DFT results

compound	symmetry	case	method	result
moissanite-6H (SiC)	-	+5.4% shear deformation between [11-20] and [0001]	GGA-PBE	average nearest-neighbor distance 1.880 Å; shortest center-to-vertex distance in the Si coordination polyhedron 1.879 Å; first-shell Si bond distance (max.) 1.915 Å
alpha-B	R-3m	+3.6% shear strain between [1-100] and [0001]	GGA-PBEsol	average nearest-neighbor distance 1.720 Å; shortest center-to-vertex distance in the B coordination polyhedron 1.643 Å; first-shell B bond distance (max.) 1.993 Å
hexagonal TiMoN2 (titanium molybdenum nitride)	P-6m2	-3% biaxial strain parallel to (10-10), zero out-of-plane strain	GGA-PBEsol	average nearest-neighbor distance 2.091 Å; shortest center-to-vertex distance in the Ti coordination polyhedron 2.102 Å; first-shell Ti bond distance (max.) 2.113 Å
monoclinic Ir3Rh intermetallic	C2/m	+3.38% shear deformation between [100] and [010]	GGA-PBEsol	average nearest-neighbor distance 2.663 Å; shortest center-to-vertex distance in the Rh coordination polyhedron 2.676 Å; first-shell Rh bond distance (max.) 2.750 Å